First-principles data

We ran r²SCAN+rVV10 on the Cu(V) defect in Cr3Si-type GeV3 (substituted fraction x = 1/24) and found that its DOS within ~0.4 eV of E_F is 0.972 states/eV per atom. When Re substituting for Al in Ta2AlC MAX phase in P63/mmc (1 in 8) is calculated with DFT-PBEsol, the DOS within ~0.4 eV of E_F is 0.387 states/eV per atom. We ran DFT-r2SCAN on Co2NiTi6W3 in Cmmm, no. 65 (remark: doubtful: the cells may be in different spin or electronic states, so their differences needn't come from the stated change) and found that its DOS within ~0.4 eV of E_F is 0.855 states/eV per atom, its Hill-averaged shear modulus G_H is 62.49 GPa and its Hill-averaged Young's modulus is 168.9 GPa. We ran DFT (LDA) on the Si(As) defect in Al4AsN2P in P3m1, no. 156 (substituted fraction x = 1/4) and found that its DOS within ~0.4 eV of E_F is 0.085 states/eV per atom.